Calculated properties

Sr₂NdCu₂NbO₈ [I4/mcm, tetragonal] by DFT-r2SCAN → average copper spin moment with its induced spin polarisation included 0.63 Bohr magnetons
AgAuAl₂Te₄ [I4̄, tetragonal] by r2SCAN+rVV10 → distance to the convex hull 26 meV atom⁻¹, E_coh 3.41 eV atom⁻¹, crystal density 6.04 g/cm3, spin-orbit-corrected formation energy per atom -0.335 eV atom⁻¹
Zr₁₁Sb₁₈ [I4̄2d, tetragonal] by DFT-r2SCAN → imaginary part of the dielectric constant due to interband transitions at 0.5 eV 63, imaginary part of the dielectric constant due to interband transitions at 0.75 eV 41, imaginary part of the dielectric constant due to interband transitions at 1 eV 30, imaginary part of the dielectric constant due to interband transitions at 1.25 eV 20, imaginary part of the dielectric constant due to interband transitions at 1.5 eV 19, imaginary part of the dielectric constant due to interband transitions at 2 eV 19
apatite calcium fluoride phosphate by DFT-r2SCAN → hydrostatic pressure coefficient of the energy gap 60.8 meV/GPa, computed change in band gap per unit volumetric strain -5.71 eV, computed dE_g^dir/d ln V -5.88 eV, bulk modulus (K) 93.9 GPa; vs measured: bulk modulus 94 GPa (fluorapatite, mineral, ultrasonic)
HoFe₂Ge₂ [I4/mmm, tetragonal] by DFT-r2SCAN → Fe local moment (4f moments not included) 2.76 Bohr magnetons, Ge local moment (4f moments not included) -0.05 Bohr magnetons
RbTl₂PaCl₈ [P2/m, monoclinic] by r2SCAN+SOC → valence-band spin splitting 0.00 meV, valence-band spin-splitting strength αv 0.00 eV Å, conduction-electron spin splitting 0.00 meV, conduction-band spin-splitting constant α 0.00 eV Å
CdSb₂ [I4₁22, tetragonal] by r2SCAN+SOC → valence-band spin splitting 2 meV, valence-band spin-splitting strength αv 0.24 eV Å, conduction-electron spin splitting 2 meV, conduction-band spin-splitting constant α 0.30 eV Å
Mg₂ZnTeO₆ [R3, rhombohedral] by DFT-r2SCAN → cell volume per atom 10.7 Å3/atom
CaAg₂Ga₃ [P6/mmm, hexagonal] by DFT-r2SCAN → density of states at the Fermi level 0.27 per eV per atom
MgIr2Si [Fm-3m] by DFT-r2SCAN → shortest Ir–Si bond length 2.59 Å, shortest Mg–Ir bond length 2.59 Å
Ag₂TeSeS₂ [Cc, monoclinic] by r2SCAN+rVV10 → effective electron mass at 10° to the [101̄] direction 1.1 mₑ, effective mass of electrons in the plane perpendicular to that direction 0.50 mₑ
C₁₈H₁₈O [P2₁, monoclinic] by r2SCAN+rVV10 → average volume of carbon atoms by Bader partitioning 10.5 Å^3, average volume of hydrogen atoms by Bader partitioning 6.5 Å^3, average volume of oxygen atoms by Bader partitioning 17.9 Å^3